Simulation summary

| crystal | symmetry | theory | result | measured |
|---|---|---|---|---|
| CaNiP2O7 | P-1, No. 2 | r2SCAN+U shifted to the HSE06 gap | real part of the refractive index at 589 nm with the electric field 5° off the a axis 1.69; RI at 589 nm (along c) 1.70; RI (λ = 589 nm, close to the ac-plane normal) 1.71 | - |
| silver gallium ditelluride | P21/c, No. 14 | r2SCAN+rVV10 shifted to the HSE06 gap | refractive index along the b axis at 589 nm 3.38; principal index of refraction at λ = 589 nm with vibration direction 40° from c 3.74; real part of the refractive index at 589 nm with the electric field 16° off the a axis 4.02 | AgGaTe2 (chalcopyrite, I-42d): refractive index = 3.3 |
| Na2UO2Se2 | C2/m | r2SCAN shifted to the HSE06 gap | real part of the refractive index at 589 nm with the electric field 21° off the a axis 2.25; principal index of refraction at λ = 589 nm with vibration direction 12° from c 3.44; refractive index along the b axis at 589 nm 4.26 | - |
| Mn2GeCl6 | C2/m, No. 12 | r2SCAN+U+rVV10 shifted to the HSE06 gap | real part of the refractive index at 589 nm with the electric field 5° off the a axis 1.99; refractive index along the b axis at 589 nm 2.09; n(589 nm) nearly ⊥ ab 2.10 | - |
| Zn2ScSbO6 | R3 | r2SCAN shifted to the HSE06 gap | n(E ⊥ c) at 589 nm 2.01; RI at 589 nm (along c) 1.98 | - |
| Eu2YTaO6 | P21/c, No. 14 | r2SCAN shifted to the HSE06 gap | index of refraction for 589 nm light polarized perpendicular to the bc-plane 2.63; RI at 589 nm (along c) 2.79; refractive index along the b axis at 589 nm 2.85 | - |
| KTl(SH)2 | I4/m, No. 87 | r2SCAN shifted to the HSE06 gap | n(E ⊥ c) at 589 nm 2.34; RI at 589 nm (along c) 2.30 | - |
| Rb2CoPd2S4 | Fmmm, No. 69 | r2SCAN+rVV10 shifted to the HSE06 gap | refractive index na at 589 nm 3.07; refractive index along the b axis at 589 nm 2.93; RI at 589 nm (along c) 2.73 | - |
| Na3Bi2CrSe6 | C2/m, No. 12 | r2SCAN+rVV10 shifted to the HSE06 gap | refractive index along c* at a wavelength of 589 nm 3.11; refractive index along the b axis at 589 nm 3.68; refractive index na at 589 nm 3.71 | - |
| CdIn2Se3S | P1, No. 1 | r2SCAN+rVV10 shifted to the HSE06 gap | refractive index at 589 nm for light polarized at 56° to b 2.80; principal index of refraction at λ = 589 nm with vibration direction 30° from c 2.88; refractive index at 589 nm for light polarized at 35° to b 2.89 | - |
| C10H18N4O2 | P21212 | r2SCAN+rVV10 shifted to the HSE06 gap | refractive index na at 589 nm 1.64; refractive index along the b axis at 589 nm 1.65; RI at 589 nm (along c) 1.68 | - |
| FeZrTaO6 | P42nm, No. 102 | r2SCAN+U shifted to the HSE06 gap | n(E ⊥ c) at 589 nm 2.21; RI at 589 nm (along c) 2.33 | - |
| Li3Ca2USe6 | C2/m, No. 12 | r2SCAN shifted to the HSE06 gap | n(589 nm) nearly ⊥ ab 2.63; refractive index along the b axis at 589 nm 2.64; real part of the refractive index at 589 nm with the electric field 9° off the a axis 2.65 | - |
| Sr2PdPtO6 | R-3, No. 148 | r2SCAN shifted to the HSE06 gap | n(E ⊥ c) at 589 nm 4.23; RI at 589 nm (along c) 4.45 | - |
| CaP4O11 | P21/c | r2SCAN shifted to the HSE06 gap | index of refraction for 589 nm light polarized perpendicular to the bc-plane 1.50; refractive index along the b axis at 589 nm 1.52; RI at 589 nm (along c) 1.53 | CaP4O11 (phase not stated): refractive index = 1.497 (at 589 nm, middle principal value), refractive index = 1.499 (at 589 nm, greatest principal value) |
| K3Bi2V3O12 | C2/c, No. 15 | r2SCAN shifted to the HSE06 gap with spin–orbit coupling | real part of the refractive index at 589 nm with the electric field 46° off the a axis 2.06; refractive index along the b axis at 589 nm 2.10; principal index of refraction at λ = 589 nm with vibration direction 22° from c 2.10 | - |
| TeCl | C2/m, No. 12 | r2SCAN+rVV10 shifted to the HSE06 gap | principal index of refraction at λ = 589 nm with vibration direction 61° from c 3.17; real part of the refractive index at 589 nm with the electric field 20° off the a axis 3.94; refractive index along the b axis at 589 nm 4.07 | - |
| Cs3NdCr3O12 | C2/c, No. 15 | r2SCAN shifted to the HSE06 gap | real part of the refractive index at 589 nm with the electric field 54° off the a axis 1.91; refractive index along the b axis at 589 nm 1.93; principal index of refraction at λ = 589 nm with vibration direction 36° from c 1.96 | - |
| Li2SnBr4 | C2/m, No. 12 | r2SCAN+rVV10 shifted to the HSE06 gap | RI at 589 nm (along c) 2.10; refractive index along the b axis at 589 nm 2.21; index of refraction for 589 nm light polarized perpendicular to the bc-plane 2.21 | - |
| Rb3UTe4 | P2/c, No. 13 | r2SCAN+rVV10 shifted to the HSE06 gap | refractive index along the b axis at 589 nm 2.60; real part of the refractive index at 589 nm with the electric field 30° off the a axis 2.45; principal index of refraction at λ = 589 nm with vibration direction 50° from c 2.78 | - |
| Bi3VO7 | P-1, No. 2 | r2SCAN shifted to the HSE06 gap | refractive index at 589 nm for light polarized at 40° to b 2.28; real part of the refractive index at 589 nm with the electric field 43° off the a axis 2.33; principal index of refraction at λ = 589 nm with vibration direction 18° from c 2.35 | - |
| Rb2Li2ThSe4 | C2/m, No. 12 | r2SCAN+rVV10 shifted to the HSE06 gap | principal index of refraction at λ = 589 nm with vibration direction 6° from c 2.24; RI at 589 nm (almost normal to the bc plane) 2.33; refractive index along the b axis at 589 nm 2.36 | - |
| K3AcSb2O6 | P-3m1, No. 164 | r2SCAN shifted to the HSE06 gap | n(E ⊥ c) at 589 nm 1.91; RI at 589 nm (along c) 1.82 | - |
| Li2SrCoO4 | I-42m, No. 121 | r2SCAN+U shifted to the HSE06 gap | n(E ⊥ c) at 589 nm 2.13; RI at 589 nm (along c) 2.15 | - |
| Bi4GeTe6S | P-3m1, No. 164 | r2SCAN+rVV10 shifted to the HSE06 gap | n(E ⊥ c) at 589 nm 6.20; RI at 589 nm (along c) 8.24 | - |
| CsMnZr6I14 | Cmce, No. 64 | r2SCAN+rVV10 shifted to the HSE06 gap | refractive index na at 589 nm 2.86; refractive index along the b axis at 589 nm 2.83; RI at 589 nm (along c) 2.85 | - |
| Pb2As3O6Br | P21/m, No. 11 | r2SCAN shifted to the HSE06 gap | real part of the refractive index at 589 nm with the electric field 46° off the a axis 2.07; principal index of refraction at λ = 589 nm with vibration direction 29° from c 2.10; refractive index along the b axis at 589 nm 2.14 | - |
| GaPSe4 | I-4, No. 82 | r2SCAN+rVV10 shifted to the HSE06 gap | n(E ⊥ c) at 589 nm 2.83; RI at 589 nm (along c) 2.77 | - |
| Zn3GeTe2F6 | C2, No. 5 | r2SCAN shifted to the HSE06 gap | real part of the refractive index at 589 nm with the electric field 11° off the a axis 2.09; refractive index along the b axis at 589 nm 2.16; principal index of refraction at λ = 589 nm with vibration direction 15° from c 2.37 | - |
| manganese gallium sulfide | Pm, No. 6 | r2SCAN shifted to the HSE06 gap | principal index of refraction at λ = 589 nm with vibration direction 37° from c 2.45; refractive index along the b axis at 589 nm 2.46; real part of the refractive index at 589 nm with the electric field 37° off the a axis 2.48 | - |
| RbSrCdBr5 | C2/c, No. 15 | r2SCAN+rVV10 shifted to the HSE06 gap | RI at 589 nm (almost normal to the bc plane) 1.73; refractive index along the b axis at 589 nm 1.75; principal index of refraction at λ = 589 nm with vibration direction 6° from c 1.76 | - |
| tetrafluorodiborane | P21/c, No. 14 | r2SCAN+rVV10 shifted to the HSE06 gap | principal index of refraction at λ = 589 nm with vibration direction 51° from c 1.40; refractive index along the b axis at 589 nm 1.40; real part of the refractive index at 589 nm with the electric field 24° off the a axis 1.45 | - |